Computed values

Ti2Se3Te (P-6m2), -2.4% uniaxial strain along [0001] / r2SCAN+D3(BJ) (remark: doubtful) / energy difference ΔE with respect to the unstrained lattice 2.075 meV atom⁻¹
intermetallic Ir3Ga (Fm-3m, No. 225) / DFT-PBEsol / enthalpy of formation 0.23 eV per atom
VSi2C3 (Cmc21, No. 36), Cmc21 ordering, 33% unlike pairs / optB86b-vdW (remark: doubtful: it includes the strain energy of another functional's geometry) / relative energy vs. the Cmc21 ordering with 44% heteroatomic pairs -52.24 meV atom⁻¹
MgGeAs2 (I-42d), +2.4% biaxial strain in the (100) plane / DFT-PBEsol / directionally averaged hole effective mass (harmonic mean) 0.127 m₀ / energy difference ΔE with respect to the unstrained lattice 6.248 meV atom⁻¹ / mean biaxial stress (tension positive) 1.672 GPa
Mg4Zn3CdSe8 (C2) / DFT-PBEsol / directionally averaged hole effective mass (harmonic mean) 0.355 m₀
V5W3Pd4 (I4mm), I4mm order with 67% unlike pairs / DFT-HSE06 / calculated energy band gap 0.00 eV
Al8N2P4SbAs (Fmm2, No. 42), +1.5% [001] uniaxial strain / DFT-r2SCAN / a 7.496 Å / b-axis lattice constant 7.522 Å / length of lattice vector c 21.07 Å / crystal density 3.155 g/cm^3 / mean NN distance 2.251 Å / minimum distance from As to its nearest neighbors 2.409 Å
intermetallic TiTaNiGa5 (P4/mmm, No. 123), cell parameters taken from TiTaNiAl5 / DFT-r2SCAN / mean NN distance 2.681 Å / average Ga-site bond length (12 nearest neighbors) 2.797 Å
bismuth tin antimonide (Bi2Sn3Sb6) (R3m, No. 160), P = 2 GPa / PET-MAD-S 1.6 (machine-learned potential) / volume 29.7 Å³/atom
intermetallic Ta3Zr3VBi2 (P-62m, No. 189) / PET-OMat-S (machine-learned potential) / elastic tensor component C44 61.72 GPa / Poisson's ratio from the Hill-averaged bulk and shear moduli 0.367 / polycrystalline longitudinal sound velocity 3.686 km/s / speed of sound (shear waves, polycrystal) 1.689 km/s / Debye temperature from elastic constants 205.1 K
intermetallic Nb2AlW12 (I4/m, No. 87) / DFT-r2SCAN / volume 16.0 Å³/atom
SrTa2Sb2O11 (Cm, No. 8) / PET-MAD-S 1.6 (machine-learned potential) (remark: without LO-TO splitting) / highest-frequency Γ mode without LO–TO splitting 973 1/cm
Ta2GaC MAX phase (P63/mmc, No. 194), -1% (0001) biaxial strain / DFT-r2SCAN / density of states N(E) averaged over approximately EF ± 0.2 eV 0.339 states/eV per atom / energy difference ΔE with respect to the unstrained lattice 2.437 meV atom⁻¹ / mean biaxial stress (tension positive) -3.247 GPa
intermetallic Ru3IrNiAl5 (P4mm, No. 99) / DFT-r2SCAN / bulk elastic modulus 216 GPa
intermetallic Sr4Ca4Mg3Ag (P1, No. 1), P = 1 GPa / DFT-PBEsol (remark: doubtful: the cells may differ in a second way, such as a distortion that only some of them made, so their differences needn't come from the stated change) / volume 34.8 Å³/atom
KB2AsO6 (R-3, No. 148) / DFT-PBEsol / volume 11.6 Å³/atom
MgTiFe4 (F-43m), +1% uniaxial strain along [111], other dimensions held / DFT-PBEsol (remark: doubtful) / mean NN distance 2.494 Å / minimum distance from Mg to its nearest neighbors 2.766 Å / longest center-to-vertex distance in the Mg coordination polyhedron 2.913 Å
intermetallic MgTiNi4 (F-43m, No. 216) / DFT-PBEsol / lowest Γ-point phonon frequency excluding acoustic modes (imaginary reported as negative) 92.58 1/cm
GeSb2S4 (I-4m2, No. 119) / DFT (LDA) (remark: doubtful: it includes the strain energy of another functional's geometry) / enthalpy of formation -0.31 eV per atom
intermetallic Fe6GaTl (P4/mmm, No. 123) / DFT-r2SCAN / crystal density 9.544 g/cm^3 / mean NN distance 2.589 Å / a 3.807 Å / length of lattice vector c 7.315 Å / average Tl-site bond length (12 nearest neighbors) 2.715 Å
intermetallic Ba6Zn2CdIn3 (Immm, No. 71) / optB88-vdW / calculated energy band gap 0.00 eV
sodium lithium iridium oxide (Na2Li2IrO4) (C2/m, No. 12) / DFT-PBEsol / largest single-site spin moment (m_max) 0.504 Bohr magnetons
Bi2OSe2 (P4/nmm, No. 129), P = 2 GPa / vdW-DF-cx / calculated energy band gap 0.83 eV
titanium cobalt silicide (TiCoSi) (P-62m, No. 189), +2.25% shear deformation between [11-20] and [0001] / MS-B86bl / density of states N(E) averaged over approximately EF ± 0.2 eV 0.650 states/eV per atom